Calculated properties

crystal, method, Mo-Br distance in the transition state (breaking bond) [Å], magnitude of the transition state's imaginary frequency (rigid slab) [cm-1], net Bader charge on the adsorbate in the transition state [e], zero-point correction to the forward barrier [eV]
Mo(HBr)(NH2)* dissociation to Mo(NH2)* + HBr* on β-Mo2N(001) (Mo/N termination), rev-vdW-DF2, 3.38, 48, -0.16, 0.00